Computed values

compound; space group; system; theory; remark; result; lab value
Sr2ZrVO6; P4/mmm, tetragonal; +4.5% biaxial strain in the (001) plane, other dimensions held; WC; -; "density of states at the Fermi level 0.288 states/eV per atom; spin polarisation near the Fermi level 100 %; largest spin moment on one atom 0.995 μB"; -
AlB5N3P3; Cm, monoclinic; -1.6% biaxial strain in the (001) plane; PBE+D3(BJ); -; "energy relative to the unstrained cell 4.920 meV/atom; mean in-plane stress, positive in tension -4.121 GPa"; -
Rh2O3(III)-type indium oxide; -; +1.5% biaxial strain in the (001) plane; PBE; -; mean electron mass 0.13 electron masses; unstrained In2O3 (Ia-3): electron mass = 0.3 m_e (density-of-states)
ScNbO4; P-4m2; at 6 GPa; LDA; doubtful; mean electron mass 0.56 electron masses; -
KNbO2S; P4mm, tetragonal; +1.5% biaxial strain in the (001) plane; MACE-MPA-0 (machine-learned potential); -; "energy relative to the unstrained cell 4.948 meV/atom; mean in-plane stress, positive in tension 2.691 GPa"; -
Mg8S7Se; P3m1, trigonal; -; PET-OMAD-S (machine-learned potential); -; energy of formation -1.39 eV per atom; -
Cs2TaCl6; Fm-3m, cubic; -; SevenNet-l3i5 (machine-learned potential); -; bulk modulus 9 GPa; -
ZnCd2Se2Te; P3m1, trigonal; -; PBE; -; "hole mass (harmonic mean over directions) 0.153 m_e; shear modulus (Hill average) 17.15 GPa; Young's modulus (Hill average) 45.59 GPa; elastic constant C11 71.83 GPa; elastic constant C12 32.61 GPa"; -
Mn2NiZn; P4/mmm; -; PBEsol; -; net moment 1.89 μB per atom; -
YGdCuO4; Cmcm, orthorhombic; -; PBEsol; -; energy of formation -2.74 eV per atom; -
La3FeAl2O9; P4/mmm, tetragonal; +2% biaxial strain in the (110) plane, other dimensions held; PBEsol; -; "mean distance to the nearest neighbour 2.061 Å; shortest distance from Al to its first shell of neighbours 1.905 Å; longest distance from Al to its first shell of neighbours 1.925 Å"; -
hexagonal diamond Si; P63/mmc; +2.4% uniaxial strain along [0001], other dimensions held; GW (G0W0@LDA); -; calculated smallest direct gap 1.774 eV; unstrained Si (diamond, Fd-3m): smallest direct gap = 3.35 eV (0 K, at zone centre)